First-principles data

With r2SCAN+rVV10, we obtain for the Ar(111) [Fm-3m]/BN(0001) [P63/mmc] interface a W_sep of 0.158 J m⁻², a smallest cross-interface atomic separation of 3.44 Å and an interface dipole potential step ΔV of -0.0122 eV. With r2SCAN+rVV10 with HSE06 band edges, we obtain for the PbS(100) [Fm-3m]/LiI(100) [Fm-3m] heterojunction a VBM of PbS relative to LiI of 0.948 eV and a CBM of PbS relative to LiI of -3.57 eV. With r2SCAN+rVV10 with HSE06 band edges, we obtain for the Nb3Te4(11-20) [P63/m]/BaSi2O5(100) [Pnma] contact (remark: this method failed a lab check: a barrier's change between two metals on one substrate) an Ec − EF at the interface of 4.81 eV and an EF − Ev at the interface of 1.87 eV. With r2SCAN+rVV10 with HSE06 band edges, we obtain for the GeTe(100) [Fm-3m]/CuAlO2(01-12) [R-3m] heterojunction a VBM of GeTe relative to CuAlO2 of 1.47 eV and a CBM of GeTe relative to CuAlO2 of -1.74 eV. With r2SCAN+rVV10, we obtain for the Li3Sb(100) [Fm-3m]/Ca4Sb2O(001) [I4/mmm] interface a W_sep of 0.983 J m⁻², a smallest cross-interface atomic separation of 2.93 Å and an interface dipole potential step ΔV of 0.384 eV. With r2SCAN+rVV10 with HSE06 band edges, we obtain for the TiS2(0001) [P-3m1]/InF3(11-20) [R-3c] heterojunction, lattice match 3 a VBM of TiS2 relative to InF3 of 5.55 eV and a CBM of TiS2 relative to InF3 of -0.271 eV. With r2SCAN+rVV10 with HSE06 band edges, we obtain for the CdCl2(0001) [R-3m]/NaNO3(0001) [R-3c] heterojunction a VBM of CdCl2 relative to NaNO3 of -0.789 eV and a CBM of CdCl2 relative to NaNO3 of -1.06 eV. Calculations on I41/amd Mg2NF(101) on P21/c LaTaO4(001) with r2SCAN+rVV10 yield a W_sep of 1.14 J m⁻², a smallest cross-interface atomic separation of 1.95 Å and an interface dipole potential step ΔV of 0.210 eV. With HSE06 + SOC, we obtain for the Si0.5Ge0.4375Sn0.0625–Si heterointerface, strained to Si (001) a CBM of Si relative to Si0.5Ge0.4375Sn0.0625 of -0.131 eV, a VBM of Si0.5Ge0.4375Sn0.0625 relative to Si of 0.658 eV, a calculated band gap of Si0.5Ge0.4375Sn0.0625 of 0.596 eV and a calculated band gap of Si of 1.12 eV. Calculations on the Zn0.125Cd0.875Se–Zn0.5Cd0.5Se0.75Te0.25 heterointerface, strained to Zn0.25Cd0.75Se (001) with HSE06 + SOC yield a CBM of Zn0.5Cd0.5Se0.75Te0.25 relative to Zn0.125Cd0.875Se of 0.326 eV, a VBM of Zn0.125Cd0.875Se relative to Zn0.5Cd0.5Se0.75Te0.25 of -0.289 eV, a calculated band gap of Zn0.125Cd0.875Se of 1.44 eV and a calculated band gap of Zn0.5Cd0.5Se0.75Te0.25 of 1.47 eV. Calculations on the PbI2(0001) [P63mc] [4H polytype]/RbDyO2(10-14) [R-3m] interface, lattice match 2 with r2SCAN+rVV10 yield a W_sep of 0.263 J m⁻², a smallest cross-interface atomic separation of 3.45 Å and an interface dipole potential step ΔV of 0.377 eV. With r2SCAN, we obtain for rhombohedral Ca3CdHf4O12 (space group R3) a shear modulus μ of 62 GPa and a Young modulus of 162 GPa. With r2SCAN+rVV10, we obtain for the Te(10-10) [P3121]/InVO4(011) [Cmcm] interface, lattice match 2 a W_sep of 0.364 J m⁻², a smallest cross-interface atomic separation of 2.67 Å and an interface dipole potential step ΔV of -1.48 eV. With r2SCAN, we obtain for tetragonal HfRuRh2In2 (space group P4mm) an average volume per atom of 16.6 Å^3/atom. With r2SCAN, we obtain for tetragonal Mg6Zn2TeSe2S5 (space group P-4m2) an E_f of -1.38 eV/atom. With r2SCAN+rVV10 with HSE06 band edges, we obtain for the BaF2(111) [Fm-3m]/ZrO2(100) [Pca21] heterojunction a VBM of BaF2 relative to ZrO2 of -2.93 eV and a CBM of BaF2 relative to ZrO2 of 0.399 eV. Calculations on Hf4Os3Zn (space group Im-3m) with r2SCAN yield a bulk modulus B of 208 GPa. Calculations on the MgCl2(0001) [P-3m1]/GaS(0001) [P63/mmc] interface with r2SCAN+rVV10 yield a W_sep of 0.223 J m⁻², a smallest cross-interface atomic separation of 3.75 Å and an interface dipole potential step ΔV of -0.0273 eV. Calculations on the β-In0.25Ga1.75O3–β-Al1.25In0.25Ga0.5O3 heterointerface, strained to β-Al0.25In0.25Ga1.5O3 (001) with a dielectric-dependent hybrid + SOC (remark: this method failed a lab check: barrier for holes) yield a VBM of β-In0.25Ga1.75O3 relative to β-Al1.25In0.25Ga0.5O3 of 0.244 eV. Calculations on the AlInN2(010) [Pmc21] [wurtzite (10-10)]/Ga2O3(01-12) [R-3c] interface with r2SCAN+rVV10 yield a W_sep of 1.48 J m⁻², a smallest cross-interface atomic separation of 1.96 Å and an interface dipole potential step ΔV of -0.403 eV. Calculations on the TiN(100) [Fm-3m]/Fe3Al2Si4(001) [Cmcm] interface with r2SCAN+rVV10 yield a W_sep of 2.81 J m⁻², a smallest cross-interface atomic separation of 1.89 Å and a ΔΦ (TiN relative to Fe3Al2Si4) of -1.18 eV. Calculations on P-3m1 TiTe2(0001) on P63mc GaN(0001)A with r2SCAN+rVV10 with HSE06 band edges (remark: this method failed a lab check: a barrier's change between two metals on one substrate) yield an Ec − EF at the interface of 0.319 eV and an EF − Ev at the interface of 2.88 eV. With r2SCAN, we obtain for tetragonal Ca2Sm2MgMn4As4O4 (space group I4/mmm) (remark: 4f moments left out) a magnetic moment of 0.00 Bohr magnetons per atom. Calculations on the GaAs0.125Sb0.875–InAs heterointerface, strained to AlAs0.25Sb0.75 (001) with HSE06 + SOC yield a CBM of InAs relative to GaAs0.125Sb0.875 of -0.782 eV, a VBM of GaAs0.125Sb0.875 relative to InAs of 0.508 eV, a calculated band gap of GaAs0.125Sb0.875 of 0.581 eV and a calculated band gap of InAs of 0.307 eV. Calculations on the In2O3(110) [Ia-3]/Bi4Ge3O12(110) [I-43d] interface with r2SCAN+rVV10 yield a W_sep of 1.63 J m⁻², a smallest cross-interface atomic separation of 1.79 Å and an interface dipole potential step ΔV of -0.920 eV. Calculations on hexagonal Pa2HfSiN2 (space group P63/mmc) with r2SCAN yield a density of 12.19 g/cc, an energy above the convex hull of competing phases of 236 meV/atom, a cohesive energy of 6.80 eV/atom and an electronic DOS g(EF) of 0.65 per eV per atom. With r2SCAN+rVV10, we obtain for the ZrGeTe4 homobilayer (remark: this method failed a lab check: work of separation) a work of separation W_sep of 0.356 J m⁻². Calculations on the W(111) [Im-3m]/ZnS(111)A [F-43m] interface, lattice match 2 with r2SCAN+rVV10 (remark: this method failed a lab check: work of separation) yield a W_sep of 2.33 J m⁻². Calculations on the β-Al0.5Ga1.5O3–β-Al1.5In0.25Ga0.25O3 heterointerface, strained to β-Al0.5Ga1.5O3 (−201) with a dielectric-dependent hybrid + SOC (remark: this method failed a lab check: barrier for holes) yield a VBM of β-Al0.5Ga1.5O3 relative to β-Al1.5In0.25Ga0.25O3 of 0.112 eV. With r2SCAN+rVV10, we obtain for Fm-3m Mg2Si(110) on Pbam Bi2Al4O9(010) a W_sep of 0.634 J m⁻², a smallest cross-interface atomic separation of 1.99 Å and an interface dipole potential step ΔV of 1.12 eV. With r2SCAN+rVV10, we obtain for the Ar(111) [Fm-3m]/GeSb2Te4(0001) [R-3m] interface a W_sep of 0.121 J m⁻², a smallest cross-interface atomic separation of 3.94 Å and an interface dipole potential step ΔV of -0.0772 eV. With r2SCAN+rVV10, we obtain for trigonal Al2Si8C9O (space group P3m1) a magnetic moment of 0.00 Bohr magnetons per atom.